Calculated properties

optB88-vdW//rev-vdW-DF2 gives HCOO adsorbed on Ir(211) precovered with 1.6 (MeCp) per nm² (1.82 nm² cell) (remark: the same calculation in rev-vdW-DF2 missed its lab check on clean surfaces; the clean surface's cell may differ in width) a change in adsorption energy from the clean surface (positive if weaker) of -0.03 eV.